Simulation summary

beta-antimony(III) bromide was studied in r2SCAN+D3, where its conduction-band effective mass equals 1.07 m0. Within r2SCAN+rVV10, tetragonal Cl2SeZn2 (#115) is found to have a conduction-band effective mass of 0.28 m0. 3R-zirconium(II) chloride (#160) was studied in r2SCAN, where its conduction-band effective mass equals 0.78 m0. Within r2SCAN, monoclinic CdP2SrZn (#11) is found to have a conduction-band effective mass of 0.28 m0. monoclinic Cu3KS2 (#12) was studied in PBE, where its conduction-band effective mass equals 0.28 m0. Within r2SCAN, monoclinic N2SiSr (#14) is found to have a conduction-band effective mass of 0.46 m0. Cr2GeSe4 (C2/m) was studied in r2SCAN+rVV10, where its conduction-band effective mass equals 0.55 m0. tetragonal GaI5Pb (#85) was studied in r2SCAN+rVV10, where its conduction-band effective mass equals 0.71 m0. Within r2SCAN, cubic Cl6ScTl3 (#225) is found to have a conduction-band effective mass of 1.09 m0. Within r2SCAN+rVV10, trigonal AlCaHSn (#156) is found to have a conduction-band effective mass of 0.29 m0. Within r2SCAN, orthorhombic CdGeLi2O4 (#31) is found to have a conduction-band effective mass of 0.37 m0. orthorhombic ordered Sr0.5Ca0.5SeS (#22) was studied in r2SCAN, where its conduction-band effective mass equals 0.45 m0. BaTi2SnO6 (R3m) was studied in r2SCAN+rVV10, where its conduction-band effective mass equals 2.23 m0. CaMn5As4 (P-3m1) was studied in r2SCAN, where its conduction-band effective mass equals 0.93 m0. orthorhombic As2CaFeLi (#36) was studied in r2SCAN, where its conduction-band effective mass equals 1.51 m0. Within r2SCAN, cubic Ag3Li9Sb4 (#215) is found to have a conduction-band effective mass of 0.61 m0.